Calculated properties

At the r2SCAN+rVV10 level, SrTiO<sub>3</sub> (perovskite, 4 f.u. cell, 1 Zr in place of Ti) ((001) film clamped to the lattice of SrRuO3, space group P4, pseudocubic axes a ≤ b) (remark: not checked against measurements; functionals give different space groups; for one orientation of the dopants) shows an a of 3.910 Å, a cell length b of 3.910 Å, a lattice constant c of 4.017 Å, a V/Z of 61.40 Å³ and a mean metal–anion–metal bridging angle between octahedra of 169.4 °.
At the HSE06 on r2SCAN+rVV10 geometries level, Sr-doped m-Hf<sub>0.5</sub>Zr<sub>0.5</sub>O<sub>2</sub> (P21/c), 6.25 cat% Sr, with 3.12% compensating O vacancies (clamped to the polar phase's (111) plane at 0% biaxial strain, in its own lowest orientation, one quasi-random Hf15Zr15Sr2O62 cell) (remark: not checked against measurements; the monoclinic phase is strongly distorted) shows a theoretical energy band gap (counting any defect levels) of 5.20 eV.
According to ωB97M-V//PBE0-D3(BJ), the gas-phase reaction AsH3 + NH3 → AsH2(NH2) + H2 (remark: not checked against measurements) has a ΔH_298K for the reaction of 55.5 kJ mol⁻¹, a G(products) − G(reactants) at 298 K and 1 bar of 59 kJ mol⁻¹, a G(products) − G(reactants) at 500 K and 1 bar of 61 kJ mol⁻¹ and a G(products) − G(reactants) at 700 K and 1 bar of 61 kJ mol⁻¹.
According to scalar-relativistic r2SCAN, an isolated pair of neutral Cl and Cr atoms (lowest electronic state found, relative to the separate atoms) (remark: not checked against measurements) has an energy relative to the separated atoms at R = 1.1 Å of 44.07 eV, an energy relative to the separated atoms at R = 1.2 Å of 28.45 eV, an energy relative to the separated atoms at R = 1.3 Å of 17.71 eV, an energy relative to the separated atoms at R = 1.4 Å of 10.27 eV, an energy relative to the separated atoms at R = 1.5 Å of 5.130 eV and an energy relative to the separated atoms at R = 1.6 Å of 1.619 eV.
At the LAK on r2SCAN geometries level, Si3Ge (P-4m2) with As on 0.694% of the Si sites (2.5×10²⁰ cm⁻³) (ordered alloy, periodic array of neutral dopants, site beside 2 Si and 2 Ge, at the undoped r2SCAN lattice, site symmetry mm2, no spin-orbit coupling) (remark: not checked against measurements; another form is close in energy, and other methods may prefer it) shows a Fermi velocity relative to that of the undoped band, corrected for supercell zone folding of 0.99, a Bloch spectral weight of the unfolded band at the Fermi level E<sub>F</sub> of 97 %, an As character of the band at the Fermi surface of 1.6 % and a projection of the pristine host band onto the atom the dopant replaces, at the Fermi surface of 0.5 %.
According to ωB97X-D3(BJ), gaseous HfF3(NH3) (name: amminetrifluorohafnium) has a max. bond angle F-Hf-N of 159 °.
According to r2SCAN on r2SCAN+rVV10 geometries, an O atom (in Cl2MoO; bonded to Mo, and to Si of the surface) of reacted MoOCl4 (split into Cl2MoO (on Si) and 2 × Cl (on Si)) on clean Si(100)-p(2×2) surface with asymmetric dimers (coverage 0.85 per nm²) (remark: other products may be lower; less sure, as electrons probably drifted into a level that the hole pulls down) has a final-state Bader charge of O, including the core-hole charge of -0.81 e and an adsorbate Bader electron gain in the core-hole state (overstates charge transfer) of 0.44.
According to rev-vdW-DF2, MoOBr(ads) on Mo(321) (remark: this method missed its lab check; some starts fell apart, so it may be short-lived) has an adsorption energy, with more negative values meaning stronger binding of -7.09 eV and a ΔE<sub>form</sub> (ref. Mo(s), HBr(g), H<sub>2</sub>O(g), H<sub>2</sub>(g)) of -3.70 eV.
According to ωB97M-V//ωB97X-D3(BJ), gaseous GeMe(vinyl) (name: methyl(vinyl)germanium) has a contribution of germanium 4p atomic orbitals to the molecular orbital that loses an electron on vertical ionization of 47 %, a contribution of germanium 4s atomic orbitals to the molecular orbital that loses an electron on vertical ionization of 21 %, a contribution of carbon 2p atomic orbitals to the molecular orbital that loses an electron on vertical ionization of 20 %, a contribution of hydrogen 1s atomic orbitals to the molecular orbital that loses an electron on vertical ionization of 7 % and a root-mean-square radius of the orbital emptied on vertical ionisation of 1.8 Å.
At the DD-r2SCAN level, the complex formed by Si on the Al site and the O self-interstitial in corundum (aluminum(III) oxide) (in its lowest form at each charge) (remark: not checked against measurements) shows a relaxation volume of the defect with charge +1, electron chemical potential at the VBM of 7.3 Å³, a V<sub>rel</sub> (q = +1, E<sub>F</sub> = CBM) of 15.4 Å³, a change in formation energy per unit tensile biaxial strain in the (001) plane for charge state +1 with the Fermi level at the valence band maximum of -172 meV/%, a strain derivative of the defect formation energy for uniaxial stress along [100] (tensile strain positive), charge state +1, E<sub>F</sub> at the VBM, minimum over defect orientations of -140 meV/% and a strain coefficient of the formation energy (tension positive) for uniaxial loading along [100] with free lateral relaxation, most positive over orientations, charge +1, Fermi level at E<sub>V</sub> of 10 meV/%.
According to LAK on r2SCAN geometries, an O atom (bonded to 3 In and 1 Ga; to 2 In and 1 Ga without the defect; 3.80 Å from the defect) at interstitial H (charge -1; as H on metal; nearest metals In at 1.8 Å, In at 2.1 Å, Ga at 3.3 Å, Zn at 3.4 Å and In at 3.6 Å) in amorphous multicomponent oxide with In, Ga and Zn cations in a mole ratio of 2:2:1 (remark: such values missed their lab check; a learned potential made the glass; usually not the lowest form at this charge) has an electric quadrupole coupling constant C_Q of the O-17 nucleus of 3.16 MHz.
At the r2SCAN+rVV10 level, Y-doped, O-deficient tetragonal Hf<sub>0.5</sub>Zr<sub>0.5</sub>O<sub>2</sub> (P42/nmc) with Y on 6.25% of cation sites and compensating vacancies on 1.56% of O sites (clamped to the polar phase's (001) plane at +2% biaxial strain, in its own lowest orientation, one quasi-random Hf15Zr15Y2O63 cell) (remark: the tetragonal cell is distorted, and is tetragonal only on average) shows a mean atomic charge of Y from Bader analysis of 2.25 e, a mean atomic charge of Hf from Bader analysis of 2.71 e, a mean atomic charge of Zr from Bader analysis of 2.68 e and a mean atomic charge of O from Bader analysis of -1.36 e.
According to PBE0-D3(BJ), the gas-phase reaction Hf(NMe2)3(dmp) → Hf(NMe2)3 + dmp (dmp: 3-dimethylaminopropyl) (remark: not checked against measurements) has a bond dissociation enthalpy, ΔH_298 of 345.7 kJ mol⁻¹ and a reaction entropy ΔS<sub>r</sub> (298 K, 1 bar) of 233 J/(mol K).
At the transition-state theory on CCSD(T)//PBE0-D3(BJ) with Lindemann falloff level, the gas-phase reaction SiH2F2 → SiHF + HF (remark: the same calculation in ωB97M-V missed its lab check on main-group rates) shows a log10 of the rate constant in s⁻¹ at 300 °C in 100 Pa of N<sub>2</sub> of -21.0.
According to r2SCAN+rVV10, Sc-doped m-HfO<sub>2</sub> (P21/c), 6.25 cat% Sc, with 1.56% compensating O vacancies (clamped to the polar phase's (111) plane at +3% biaxial strain, in its own lowest orientation, one quasi-random Hf30Sc2O63 cell) (remark: not checked against measurements) has a min(a<sub>pc</sub>, b<sub>pc</sub>, c<sub>pc</sub>) of 4.962 Å, a pseudocubic lattice parameter b<sub>pc</sub>, with a<sub>pc</sub> ≤ b<sub>pc</sub> ≤ c<sub>pc</sub> of 5.128 Å and a longest pseudocubic axis of 5.312 Å.
At the ωB97M-V//ωB97X-D3(BJ) level, gaseous CF3CH=CF2 (name: 1,1,3,3,3-pentafluoropropene) shows a contribution of carbon 2p atomic orbitals to the molecular orbital that loses an electron on vertical ionization of 71 %, a contribution of fluorine 2p atomic orbitals to the molecular orbital that loses an electron on vertical ionization of 23 %, a residual weight of the vertically ionized orbital after projecting out the occupied free-atom shells of 6 % and a root-mean-square radius of the orbital emptied on vertical ionisation of 1.4 Å.
At the one-shot HSE06 on r2SCAN+rVV10 orbitals and geometries level, a free-standing (001) slab of tetragonal (P42/nmc) Hf<sub>0.5</sub>Zr<sub>0.5</sub>O<sub>2</sub> with 4 cation layers (indexed on a 3.6 × 3.6 × 5.2 Å cell, Hf and Zr in alternate planes, bare) (remark: not checked against measurements) shows a parent bulk phase energy with the monoclinic (P21/c) bulk set to zero of 125.5 meV per cation.
At the DD-r2SCAN level, Pb on the Si site in α-quartz silicon(IV) oxide (space group P3<sub>2</sub>21) (in its lowest form at each charge) (remark: not checked against measurements) shows an acceptor ionization energy (-/0) of 6.54 eV, a pressure coefficient of ε(0/-1) − E<sub>V</sub> of 88 meV/GPa and a pressure coefficient of E<sub>C</sub> − ε(0/-1) of 41 meV/GPa.
At the ωB97X-D3(BJ) level, gaseous OsCl3 (name: osmium trichloride) shows a ZPVE of 0.094 eV.
According to r2SCAN+rVV10 with HSE06 band edges, Zn on the Ge site in cristobalite-like germanium(IV) selenide (space group I-42d) has an ε(2-/0) − E<sub>v</sub> of 0.96 eV and an E<sub>c</sub> − ε(2-/0) of 1.42 eV.
According to LAK on r2SCAN geometries, an O atom (bonded to 2 In and 1 Ga; 3.09 Å from the defect) at an O vacancy holding one H (charge -1; as H on metal; the missing O was bonded to 2 In and 1 Zn; nearest metals In at 1.9 Å, In at 2.0 Å, In at 2.6 Å, Ga at 3.2 Å and Ga at 3.3 Å) in amorphous InGaZnO<sub>4</sub> generated with a cooling rate of 270 K/ps (remark: such values missed their lab check; a learned potential made the glass; metals trap two of the electrons, and in HSE06 such forms are almost never as stable as charge +1; includes a lasting rearrangement of the glass) has an electric quadrupole coupling constant C_Q of the O-17 nucleus of 4.56 MHz.
According to r2SCAN+rVV10, a free-standing (011) slab of polar orthorhombic (Pca21) ZrO<sub>2</sub> with 8 cation layers (polar axis c, with 1 × (O replaced by NH) on each face per 38 Å² cell, faces named by its polarization as cut) (remark: not checked against measurements; the film left that phase as it relaxed, and what it became depends on the search) has a cation-plane spacing d(7–8), numbered inwards from the face at the positive end of the polarisation of 1.173 Å.
According to r2SCAN+rVV10, wurtzite-structure AlN containing 16.7 at.% zinc and 16.7 at.% zirconium relative to total cations ((0001) film at -2% biaxial strain, one quasi-random Al32Zn8Zr8N48 cell) (remark: not checked against measurements) has a lattice constant a of 3.156 Å and a c of 5.150 Å.
According to LAK + Boltzmann transport with a constant mean free path, Li<sub>2</sub>AgSn<sub>2</sub> (space group I4<sub>1</sub>/amd) (r2SCAN structure) (remark: not checked against measurements) has an orbital magnetoresistance with the field perpendicular to the current (three-axis average, field × mean free path = 100 T nm) of 1.9 %, an orbital magnetoresistance with the field perpendicular to the current (three-axis average, field × mean free path = 1000 T nm) of 45 %, an orbital magnetoresistance with field parallel to current (average of three axes, B times mean free path = 100 T nm) of 0.65 % and an orbital magnetoresistance with field parallel to current (average of three axes, B times mean free path = 1000 T nm) of 9.3 %.